1. SnHgAg₂Te₂S₂ in C2: r²SCAN+rVV10 effective mass of holes at 18° to the ab-plane normal 0.61 m0, b-axis hole effective mass 0.67 m0, m* of holes at 18° from the a-axis 1.0 m0
2. gamma-Li₃PS₄: DFT-r2SCAN mh* along a 1.4 m0, b-axis hole effective mass 1.8 m0, hole eff. mass (c direction) 2.6 m0